Crystal & Symmetry & System & Functional & Remark & Result \\
\hline
Sb$_{3}$O$_{7}$F & #65 & (100) surface, outermost layer 2 O, subsurface Sb$_{3}$O$_{3}$F & r2SCAN & - & out-of-plane displacement of outer oxygen atoms (positive away from the slab centre) 0.04 Å \\
Si2ON2 & Cmc21 & Ti on Si's site, in the growth that favours it most & r2SCAN with HSE06 band edges & - & E$_{f}$(q = 0, E$_{F}$ = E$_{VBM}$) 1.42 eV; E$_{f}$(q = -1, E$_{F}$ = E$_{VBM}$) 6.08 eV; E$_{f}$(q = -3, E$_{F}$ = E$_{VBM}$) 18.53 eV; E$_{f}$(q = -4, E$_{F}$ = E$_{VBM}$) 26.09 eV \\
GeSb$_{4}$S$_{7}$ & #11 & (103) surface, outermost layer S, subsurface S, half a layer of Ge$_{2}$S$_{2}$, Sb, Sb, S, Sb and S & r2SCAN+rVV10 & - & calculated surface electronic gap 1.24 eV \\
C$_{8}$H$_{8}$Cu$_{2}$N$_{8}$ & #14 & (010) surface, outermost layer Cu, subsurface N, from the bulk band edges & HSE06 & - & ionisation energy 6.35 eV \\
CuScOSe & #129 & (101) surface, outermost layer Sc, subsurface CuO & r2SCAN & - & energy of occupied surface states above the valence band maximum 0.36 eV; mean in-plane tensile surface stress 0.4 N/m \\
La5Ru3Al2 & I213 & dilute Ta solute & r2SCAN & it replaces Al; with a chemical potential of -1.09 eV for the replaced atom & E$_{sol}$ relative to the pure solute element 0.82 eV \\
ordered CuIn$_{0.5}$Al$_{0.5}$Se$_{2}$ & #121 & In on the Cu site (InCu), growth conditions giving the lowest defect formation energy & r2SCAN with HSE06 band edges & further charges may be stable & E$_{f}$(q = +2, E$_{F}$ = E$_{VBM}$) -0.39 eV \\
ordered In$_{0.25}$Al$_{0.75}$As & #215 & Al interstitial (Al$_{i}$), growth conditions giving the lowest defect formation energy & r2SCAN with HSE06 band edges & further charges may be stable & ΔH$_{f}$ (E$_{F}$ = E$_{VBM}$ + E$_{g}$/2) 3.48 eV \\
C14 TaCo$_{2}$ & - & (10$\bar{1}$1) surface, outermost layer half a layer of Co, subsurface 2 Co & r2SCAN & - & mean in-plane tensile surface stress 2.8 N/m \\
Ca2ScSbO6 & P21/c & Mg on Sc's site, in the growth that favours it most & r2SCAN with HSE06 band edges & further charges may be stable & E$_{f}$(q = +1, E$_{F}$ = E$_{VBM}$) 0.68 eV; E$_{f}$(q = 0, E$_{F}$ = E$_{VBM}$) 1.10 eV; E$_{f}$(q = -1, E$_{F}$ = E$_{VBM}$) 2.20 eV \\
polar orthorhombic HfO$_{2}$ & #29 & defect pair of substitutional La on the Hf site and substitutional Y on the Hf site (LaHf–YHf) & r2SCAN & - & E$_{b}$ (energy released on pairing) for La$_{Hf}^{0}$ + Y$_{Hf}^{0}$ ⇌ (La$_{Hf}$–Y$_{Hf}$)$^{0}$ 0.26 eV; E$_{b}$ (energy released on pairing) for La$_{Hf}^{-}$ + Y$_{Hf}^{-}$ ⇌ (La$_{Hf}$–Y$_{Hf}$)$^{2-}$ -0.12 eV \\
Ti$_{3}$Ga$_{0.75}$Ge$_{0.25}$C$_{2}$ & #194 & random substitutional alloy & r2SCAN & - & ΔH$_{f}$ -0.94 eV atom⁻¹ \\
Mo$_{x}$Ir$_{1-x}$O$_{2}$ (x = 0.5) & #136 & random substitutional alloy & r2SCAN+U & - & ΔE$_{mix}$ 13.9 meV/atom; mixing enthalpy interaction parameter 0.167 eV per shared site; net spin magnetic moment per atom 0.27 μB/atom; density ρ 8.80 g cm⁻³; excess volume relative to Vegard's law -0.1 % \\
CaBi$_{4}$O$_{9}$ & #13 & substitutional F on the O site (FO), Wyckoff site 4g, x = 0.27, y = 0.05, z = 0.95 & r2SCAN with HSE06 band edges & further charges may be stable & transition level (+/-) above E$_{v}$ 1.28 eV; transition level (+/-) below E$_{c}$ 0.91 eV \\
Ba2CoWO6 & Fm-3m & (110) surface, ending in 2 O over Ba2CoWO2, from the bulk band edges & r2SCAN+U & - & E$_{vac}$ − E$_{CBM}$ 3.19 eV \\
ordered Hf$_{0.5}$Zr$_{0.5}$O$_{2}$ & #7 & defect pair of substitutional Si on the Hf site and substitutional Ta on the Hf site (SiHf–TaHf), ordered alloy structure & HSE06 & - & E$_{b}$ (energy released on pairing) for Si$_{Hf}^{+}$ + Ta$_{Hf}^{+}$ ⇌ (Si$_{Hf}$–Ta$_{Hf}$)$^{2+}$ 0.13 eV; E$_{b}$ (energy released on pairing) for Si$_{Hf}^{0}$ + Ta$_{Hf}^{+}$ ⇌ (Si$_{Hf}$–Ta$_{Hf}$)$^{+}$ 0.38 eV; E$_{b}$ (energy released on pairing) for Si$_{Hf}^{-}$ + Ta$_{Hf}^{0}$ ⇌ (Si$_{Hf}$–Ta$_{Hf}$)$^{-}$ 0.35 eV \\
CaCrO$_{3}$ & #62 & (010) surface, outermost layer CaO, subsurface O, from the bulk band edges & r2SCAN+U & - & E$_{vac}$ − E$_{CBM}$ 2.89 eV \\
Nb$_{2}$NiSe$_{6}$ & #12 & - & r2SCAN+rVV10 & - & layer thickness between outermost atomic planes 3.78 Å; stacking period per layer in the parent crystal 6.24 Å; distance of closest approach between atoms of different layers 3.52 Å \\
Mg2CdS3 & Fdd2 & Ni on Mg's site, site 8a at 0 0 0 & r2SCAN with HSE06 band edges & further charges may be stable & ZPL position for electron capture by a center of charge +1 2.70 eV; d$_{FC}$ (electron capture, initial charge state +1) 0.42 eV; average phonon energy ⟨ħω⟩ for electron trapping at a defect of charge +1 36 meV; lower bound to the Huang-Rhys S factor for electron capture at a centre in charge state +1 11.5; classical barrier for nonradiative electron capture in the +1 charge state 3.13 eV; E$_{em}$ (radiative e⁻ capture, initial charge +1) 2.28 eV \\
Sr4Fe3RuO12 & P4/mmm & (001) surface, ending in Sr2O2 over Fe2O4 and, on the other side, ending in FeRuO4 over Sr2O2 & r2SCAN & - & surface energy γ̄ (mean of top and bottom surfaces) 1.16 J/m2; isotropic part of the mean tensile surface stress 2.6 N/m \\
InSbSe & Pm & Cl on Se's site, site 1b at 0.08 0.5 0.81 & HSE06 & - & transition level (+/-) above E$_{v}$ 1.11 eV; transition level (+/-) below E$_{c}$ 0.25 eV \\
β-Si$_{3}$N$_{4}$ & - & defect pair of substitutional Hf on the Si site and substitutional O on the N site (HfSi–ON) & HSE06 & the host may rearrange around Hf_Si–O_N(-1) & net magnetic moment of the defect with charge -1 0 μB \\
wurtzite GaN & P63mc & Sc on Ga's site next to interstitial H & r2SCAN & - & transition level (+/-) above E$_{v}$ 2.16 eV \\
cristobalite-type BAsO$_{4}$ & #82 & B on the As site (BAs) & HSE06 & - & acceptor level (0/-) above E$_{v}$ 2.57 eV; acceptor level (0/-) below E$_{c}$ 4.29 eV; double acceptor level (-/2-) above E$_{v}$ 3.67 eV; double acceptor level (-/2-) below E$_{c}$ 3.19 eV \\
Ba$_{8}$Ni$_{6}$N$_{7}$ & #15 & (11$\bar{1}$) surface, outermost layer Ni (out of BaNi), subsurface half a layer of Ba, Ba (out of BaNi) and N & r2SCAN & - & mean in-plane tensile surface stress 0.6 N/m \\
BaGeF$_{6}$ & #166 & substitutional K on the Ba site (KBa) & r2SCAN with HSE06 band edges & further charges may be stable & number of unpaired electrons (q = 0) 1; number of unpaired electrons (q = -1) 0.00 \\
Mg4ZnO5 & C2/m & Zn vacancy, in the growth that favours it most & r2SCAN with HSE06 band edges & further charges may be stable & E$_{f}$(q = +2, E$_{F}$ = E$_{VBM}$) 4.19 eV; E$_{f}$(q = -1, E$_{F}$ = E$_{VBM}$) 4.55 eV; E$_{f}$(q = -2, E$_{F}$ = E$_{VBM}$) 6.05 eV \\
Sc$_{2}$TeO$_{6}$ & #136 & missing O atom (VO), 4f site at (0.29, 0.29, 0) & r2SCAN with HSE06 band edges & further charges may be stable & emission linewidth at 300 K for electron capture by the +1 charge state 0.71 eV \\
YAuAl & Pnma & (100) surface, ending in Y over Al & r2SCAN & - & mean in-plane tensile surface stress 0.5 N/m \\
nowackiite (Cu$_{6}$Zn$_{3}$As$_{4}$S$_{12}$) & - & (11$\bar{2}$0) surface, outermost layer As, subsurface S and ZnS, from the bulk band edges & HSE06 & - & ionisation energy 5.56 eV \\
Mn$_{3}$V(PO$_{4}$)$_{6}$ & #146 & (10$\bar{1}$1) surface, outermost layer O (out of PO), subsurface Mn, P (out of PO) and O & r2SCAN & The work function lies outside the usual range, so it may be wrong & WF 7.81 eV \\
CeRh3B & Pm-3m & (110) surface, ending in half a plane of Rh over CeRhB & r2SCAN & - & mean in-plane tensile surface stress 1.8 N/m \\